Task: estimate the rev-vdW-DF2 result for an ordered monolayer of the alkene C13H26 (Si-H* + R-CH=CH2 → Si-CH2CH2R*, R = undecyl) on Si(100)-(2×1), with one H on each dimer atom (3.38 molecules per nm², 2 per cell) (remark: this kind of calculation missed its lab check; such tilts were far too large).
Answer: average angle between the molecular tails and the surface normal 56 °

Q: What does rev-vdW-DF2 give for an ordered monolayer of the thiol C6H5F9S (R-SH → RS* + H*, R = 1H,1H,2H,2H-perfluorohexyl, H* on a surface anion) on clean monoclinic WO3(001) (3.69 molecules per nm², 2 per cell) (remark: this kind of calculation missed its lab check; such tilts were far too large; protons moved, so the layer isn't quite the equation's product)?
A: The average angle between the molecular tails and the surface normal is 25 °.